DFT results

Compound  Space group  Case  Theory  Remark  Result
SrAl2C2  P-3m1  -  DFT-PBEsol  -  cell volume per atom 13.9 Å3/atom
Cs2SnF6  P-3m1  -  revPBE0+SOC  -  calculated bandgap energy 8.71 eV
ordered Ta0.5Nb0.5Mo  F-43m  -  DFT-HSE06  doubtful: it includes the strain energy of another functional's geometry  ΔHf -0.09 eV per atom
LaYMo2N6  Pm  +2.4% uniaxial strain along [001], other dimensions held  DFT-r2SCAN  -  energy relative to the unstrained structure 4.547 meV/atom; σ (uniaxial, tension positive) 3.710 GPa
NiAs-type RhBi  P63/mmc  -  WC  -  average DOS within approximately ±0.2 eV of the Fermi level 0.654 states/eV per atom; average Fermi velocity 6.062 10⁵ m/s
Tl6WO12  R-3  lattice fixed to that of Sc6WO12  DFT-r2SCAN  -  lowest optical phonon frequency at Γ (imaginary shown as negative) 73.18 cm-1
AuPd2In  I4/mmm  -  DFT-r2SCAN  -  ρλ along the c-axis 8.156 10⁻¹⁶ Ω m²
SrCaZrPbO6  R3  -  MS-PBEl  doubtful  hole effective mass (harmonic mean over directions) 1.956 m₀
ordered ZnSiP0.5As1.5  C2  +3% equibiaxial strain in (001)  DFT-PBEsol  -  lowest optical phonon frequency at Γ (imaginary shown as negative) 81.42 cm-1
CaPtPb2O6  Cmmm  +4.5% [100] uniaxial strain  MACE-MPA-0 (machine-learned potential)  -  energy relative to the unstrained structure 12.94 meV/atom; σ (uniaxial, tension positive) 6.237 GPa
HfTi2Pt4P4  I-42m  -  DFT-r2SCAN  -  cell volume per atom 18.1 Å3/atom
Hf2TaCN  R3m  on the lattice of Hf2ZrCN  DFT-PBEsol  -  average DOS within approximately ±0.2 eV of the Fermi level 0.259 states/eV per atom; unscreened plasma energy averaged over polarisation directions 2.997 eV; ωp (basal plane) 2.723 eV; intraband plasma energy for polarisation parallel to the c axis 3.480 eV; ρ0λ averaged over transport directions 24.89 10⁻¹⁶ Ω m²; ρλ figure of merit for basal-plane transport 29.87 10⁻¹⁶ Ω m²